Simulation summary

Q: What does DFT-r2SCAN give for InSn₂Br₅ (I4/mcm)?
A: The magnetization M is 0.00 μB/atom.

Task: estimate the r2SCAN+rVV10 result for NaIrSe₂ (P-3m1).
Answer: magnetization M 0.00 μB/atom

Q: What does r2SCAN+rVV10 give for Fe₅Ni₇ (C2/m)?
A: The magnetization M is 1.59 μB/atom.

Q: What does r2SCAN+U give for Sr₂₃MgNi₂₄O₇₂ (Cm)?
A: The magnetization M is 0.00 μB/atom.

Task: estimate the DFT-r2SCAN result for W₁₅NiRu₄₈ (Fmm2).
Answer: magnetization M 0.00 μB/atom

Q: What does DFT-r2SCAN give for In₃GaO₆ (Ia-3)?
A: The magnetization M is 0.00 μB/atom.

Q: What does r2SCAN+rVV10 give for CaCuSn₃ (I4mm)?
A: The magnetization M is 0.00 μB/atom.

Q: What does DFT-r2SCAN give for Ra4CaHf5O15 (R-3m)?
A: The magnetization M is 0.00 μB/atom.

Q: What does DFT-r2SCAN give for Y15WPt16P16 (Fmm2) (remark: the magnetic order is undecided)?
A: The magnetization M is 0.02 μB/atom.

Q: What does DFT-r2SCAN give for ZnGeF6 (R-3)?
A: The magnetization M is 0.00 μB/atom.

Q: What does r2SCAN+rVV10 give for rock-salt LuS (Fm-3m)?
A: The magnetization M is 0.00 μB/atom.

Task: estimate the DFT-r2SCAN result for AgAu₅ (Cm).
Answer: magnetization M 0.00 μB/atom

Q: What does DFT-r2SCAN give for Zn2Si2As3P (C2)?
A: The magnetization M is 0.00 μB/atom.

Q: What does r2SCAN+rVV10 give for Cs₂Mg₃SnP₄ (Cm)?
A: The magnetization M is 0.00 μB/atom.

Q: What does r2SCAN+rVV10 give for MgTaO₄ (P-1)?
A: The magnetization M is 0.00 μB/atom.

Q: What does r2SCAN+rVV10 give for ZrMoAl₆ (P4/mmm)?
A: The magnetization M is 0.00 μB/atom.